| Crystal | Symmetry | Theory | Remark | Direct absorption onset at α = 1 μm⁻¹ [eV] | Theoretical excess of the optical onset over the energy gap [eV] | Direct absorption onset at α = 10 μm⁻¹ [eV] | Direct optical absorption coefficient α at λ = 589 nm [per μm] | Theoretical maximum power conversion efficiency of a 0.5 μm thick solar cell from direct absorption [%] |
|---|---|---|---|---|---|---|---|---|
| K3VO(CO3)(O2)2 | Cm | r2SCAN shifted to the HSE06 gap | - | 4.25 | 0.07 | 4.54 | 0.00 | 0.0 |
| Ca2SiO4 | C2/c | r2SCAN shifted to the HSE06 gap | - | 6.74 | 0.40 | 7.48 | 0.00 | 0.0 |
| Cs2YAcS4 | P2/m | r2SCAN+rVV10 shifted to the HSE06 gap | - | 3.38 | 0.14 | 3.84 | 0.00 | 1.8 |
| CsSrNpCl6 | P-31c | r2SCAN+rVV10 shifted to the HSE06 gap | - | 5.12 | 1.28 | 5.18 | 0.00 | 0.0 |
| K2BaPbF8 | P2/m | r2SCAN shifted to the HSE06 gap | - | 4.50 | 0.47 | 5.90 | 0.00 | 0.0 |
| CsKNa2Se2 | P4mm | r2SCAN+rVV10 shifted to the HSE06 gap | - | 3.03 | 0.12 | 4.01 | 0.00 | 4.0 |
| BaBiBS4 | C2/m | r2SCAN shifted to the HSE06 gap | - | 3.02 | 0.24 | 3.24 | 0.00 | 4.0 |
| SrGa4Se7 | Pmn21 | r2SCAN+rVV10 shifted to the HSE06 gap | - | 2.91 | 0.15 | 3.31 | 0.00 | 5.7 |
| MnSb3(PO4)6 | P1 | r2SCAN+U shifted to the HSE06 gap | - | 4.44 | 1.27 | 5.09 | 0.00 | 0.1 |
| BaPm2PdO5 | P4/mbm | r2SCAN shifted to the HSE06 gap | 4f levels left out | 4.15 | 0.09 | 4.28 | 0.00 | 0.0 |
| Co2(AsO4)(OH) | Pnnm | r2SCAN+U shifted to the HSE06 gap | - | 4.25 | 0.73 | 5.13 | 0.00 | 0.0 |
| C4H12N2O8SeU | C2/m | r2SCAN shifted to the HSE06 gap + SOC | - | 4.19 | 0.11 | 4.62 | 0.00 | 0.0 |
| Al2S3 | Cmc2_1 | r2SCAN+rVV10 shifted to the HSE06 gap | - | 4.28 | 0.61 | 4.78 | 0.00 | 0.0 |
| ErScS3 | Pnma | r2SCAN shifted to the HSE06 gap | 4f levels left out | 3.10 | 0.40 | 3.33 | 0.00 | 3.4 |
| C32H30Ag2N4O8 | P-1 | r2SCAN+rVV10 shifted to the HSE06 gap | - | 3.25 | 0.49 | 4.26 | 0.00 | 3.4 |
| FeHfF6 | P-1 | r2SCAN+U shifted to the HSE06 gap | - | 5.22 | 1.00 | 5.37 | 0.00 | 0.0 |